Computed values

Calculations on KAu4In2 in I4/mcm (r2SCAN structure) with r2SCAN with spin–orbit coupling + Boltzmann transport with a constant relaxation time (remark: the same calculation in r2SCAN missed its lab check on Hall coefficients for a constant mean free path; so anisotropic that a polycrystal's value can lie far from the mean) yield a 295 K ordinary Hall coeff. (low field, B along a, − for electrons, + for holes) of -0.871 ×10⁻¹⁰ m³/C, a 295 K low-field ordinary Hall coefficient (B along c, electrons negative, holes positive) of 10.3 ×10⁻¹⁰ m³/C and an ordinary ⟨R_H⟩ (295 K, B → 0, orientation average) of 2.85 ×10⁻¹⁰ m³/C.

With LAK + Boltzmann transport with a constant mean free path, we obtain for Mg3Au in P63/mmc (r2SCAN structure) (remark: the same calculation in r2SCAN missed its lab check) a 295 K ordinary Hall coeff. (low field, B along a, − for electrons, + for holes) of 2.99 ×10⁻¹⁰ m³/C, a 295 K low-field ordinary Hall coefficient (B along c, electrons negative, holes positive) of 1.43 ×10⁻¹⁰ m³/C and an ordinary ⟨R_H⟩ (295 K, B → 0, orientation average) of 2.47 ×10⁻¹⁰ m³/C.

With LAK + Boltzmann transport with a constant relaxation time, we obtain for Y3Pd4 in R-3 (DFT-r2SCAN optimised crystal structure) (remark: the same calculation in r2SCAN missed its lab check on Hall coefficients for a constant mean free path; the mean Hall coefficient's sign depends on the scattering that is assumed) a 295 K ordinary Hall coeff. (low field, B along a, − for electrons, + for holes) of -2.18 ×10⁻¹⁰ m³/C, a 295 K low-field ordinary Hall coefficient (B along c, electrons negative, holes positive) of -0.248 ×10⁻¹⁰ m³/C and an ordinary ⟨R_H⟩ (295 K, B → 0, orientation average) of -1.54 ×10⁻¹⁰ m³/C.

Calculations on 1T-HfTe2 in P-3m1 (r2SCAN structure) with r2SCAN with spin–orbit coupling + Boltzmann transport with a constant relaxation time (remark: the same calculation in r2SCAN missed its lab check on Hall coefficients for a constant mean free path; without dispersion, so weakly bound layers or chains may lie too far apart; it has a gap, or nearly one, in some functional, so may be no metal; the lattice has imaginary phonons at 295 K in one or more functionals; the mean Hall coefficient's sign depends on the scattering that is assumed; so anisotropic that a polycrystal's value can lie far from the mean) yield a 295 K ordinary Hall coeff. (low field, B along a, − for electrons, + for holes) of -52.3 ×10⁻¹⁰ m³/C, a 295 K low-field ordinary Hall coefficient (B along c, electrons negative, holes positive) of 116 ×10⁻¹⁰ m³/C and an ordinary ⟨R_H⟩ (295 K, B → 0, orientation average) of 3.71 ×10⁻¹⁰ m³/C.

Calculations on BaRh2Si2 in P21/c (structure optimized with r2SCAN, axes chosen so that a > c > b) with PBEsol + Boltzmann transport with a constant mean free path (remark: the same calculation in r2SCAN missed its lab check; the mean Hall coefficient's sign depends on the scattering that is assumed; so anisotropic that a polycrystal's value can lie far from the mean) yield an ordinary ⟨R_H⟩ (295 K, B → 0, orientation average) of 0.494 ×10⁻¹⁰ m³/C.

With LAK + Boltzmann transport with a constant mean free path, we obtain for YNi2B2 in C2/c (structure optimized with r2SCAN, axes chosen so that a > c > b) (remark: the same calculation in r2SCAN missed its lab check; so anisotropic that a polycrystal's value can lie far from the mean) an ordinary ⟨R_H⟩ (295 K, B → 0, orientation average) of 0.553 ×10⁻¹⁰ m³/C.

Calculations on Pd5SnP in P4/mmm (r2SCAN structure) with PBEsol + Boltzmann transport with a constant mean free path (remark: the same calculation in r2SCAN missed its lab check; the mean Hall coefficient's sign depends on the scattering that is assumed) yield a 295 K ordinary Hall coeff. (low field, B along a, − for electrons, + for holes) of -0.831 ×10⁻¹⁰ m³/C, a 295 K low-field ordinary Hall coefficient (B along c, electrons negative, holes positive) of -3.26 ×10⁻¹⁰ m³/C and an ordinary ⟨R_H⟩ (295 K, B → 0, orientation average) of -1.64 ×10⁻¹⁰ m³/C.

Calculations on Ca2Os3B5 in C2 (structure optimized with r2SCAN, axes chosen so that a > c > b) with PBEsol + Boltzmann transport with a constant mean free path (remark: the same calculation in r2SCAN missed its lab check; the mean Hall coefficient's sign depends on the scattering that is assumed) yield an ordinary ⟨R_H⟩ (295 K, B → 0, orientation average) of -0.082 ×10⁻¹⁰ m³/C.

With HSE06 + Boltzmann transport with a constant relaxation time, we obtain for AlB2-type niobium diboride (DFT-r2SCAN optimised crystal structure) (remark: the same calculation in r2SCAN missed its lab check on Hall coefficients for a constant mean free path) a 295 K ordinary Hall coeff. (low field, B along a, − for electrons, + for holes) of -1.27 ×10⁻¹⁰ m³/C, a 295 K low-field ordinary Hall coefficient (B along c, electrons negative, holes positive) of -0.743 ×10⁻¹⁰ m³/C and an ordinary ⟨R_H⟩ (295 K, B → 0, orientation average) of -1.10 ×10⁻¹⁰ m³/C.

With HSE06 + Boltzmann transport with a constant relaxation time, we obtain for InTaS2 in P63/mmc (r2SCAN structure) (remark: the same calculation in r2SCAN missed its lab check on Hall coefficients for a constant mean free path; without dispersion, so weakly bound layers or chains may lie too far apart; so anisotropic that a polycrystal's value can lie far from the mean) a 295 K ordinary Hall coeff. (low field, B along a, − for electrons, + for holes) of 1.31 ×10⁻¹⁰ m³/C, a 295 K low-field ordinary Hall coefficient (B along c, electrons negative, holes positive) of -2.54 ×10⁻¹⁰ m³/C and an ordinary ⟨R_H⟩ (295 K, B → 0, orientation average) of 0.030 ×10⁻¹⁰ m³/C.

With RPBE + Boltzmann transport with electron-phonon scattering, we obtain for LuRu in Pm-3m (remark: the same calculation in r2SCAN missed its lab check on Hall coefficients for a constant mean free path) an ordinary R_H (295 K, B → 0) of 1.12 ×10⁻¹⁰ m³/C and a Hall mobility limited by electron-phonon scattering at T = 295 K of 12 cm²/(V s).

With PBEsol + Boltzmann transport with a constant relaxation time, we obtain for Sc2RuIn in P4/mmm (DFT-r2SCAN optimised crystal structure) (remark: the same calculation in r2SCAN missed its lab check on Hall coefficients for a constant mean free path) a 295 K ordinary Hall coeff. (low field, B along a, − for electrons, + for holes) of 2.79 ×10⁻¹⁰ m³/C, a 295 K low-field ordinary Hall coefficient (B along c, electrons negative, holes positive) of 5.84 ×10⁻¹⁰ m³/C and an ordinary ⟨R_H⟩ (295 K, B → 0, orientation average) of 3.81 ×10⁻¹⁰ m³/C.